First-principles data

Tl3TaSe2S2 [Fmm2], (010) surface
functional: r²SCAN+rVV10
electron affinity (semilocal DFT): 2.97 eV
semilocal ionisation potential IP = E_vac − EV: 5.02 eV

Pb2Cu(BO3)2 [P21/c], neutral O vacancy
functional: r²SCAN
total magnetic moment difference (cell with one vacancy minus perfect cell): -2 μB

La3Zn4Ga4 [Immm]
functional: r²SCAN
mean atomic volume: 21.8 Å³/atom

L12 La3In [Pm-3m]
functional: r²SCAN
remark: the magnetic order is undecided
net magnetization: 0.24 Bohr magnetons per atom

NbW8 [R-3], (11-20) surface
functional: r²SCAN
E_surf: 3.65 J/m²

Mg2Ge3O8 [C2/m]
functional: r²SCAN
splitting between the lowest and next conduction bands at the conduction band minimum: 3.18 eV
minimum splitting between the top two valence bands near the VBM: 0.03 eV
effective hole mass mh* along the direction of smallest mass: 2.83 m0
effective hole mass mh* along the direction of largest mass: 10.72 m0
energy separation between the VBM and the opposite-spin valence band edge: 0.00 eV
vertical energy spacing from the valence band edge to the next band below: 0.18 eV

Ba3GeO5 [I4/mcm], (101) surface
functional: r²SCAN
VBM depth below vacuum: 4.32 eV

Ca4Fe9O17 [P1]
functional: r²SCAN+U
volumetric mass density: 4.36 g/cc
E_compound − E_competing phases: 13 meV/atom

ZrVGe [P4/nmm]
functional: r²SCAN
modulus of elasticity in shear: 82 GPa
tensile modulus: 206 GPa

Ti3IrN [Imma]
functional: r²SCAN
theoretical electronic band gap: 0.00 eV

Hf2ZrGe2 [P4/mbm], (100) surface
functional: r²SCAN
vacuum work function: 3.67 eV

NbAs [I41md], species: O2
functional: r²SCAN
exothermicity of the O2 uptake reaction: 7.03 eV per molecule
O2 uptake by weight in the first reaction step: 11.5 %